compound	space group	method	remark	formation energy referenced to the P312 phases of RbGaGeBr₆ and RbGaGeCl₆ [meV atom⁻¹]
RbGaGeBrCl₅	P1	PBEsol	doubtful: the cell and its end members may not have kept one structure	-1.886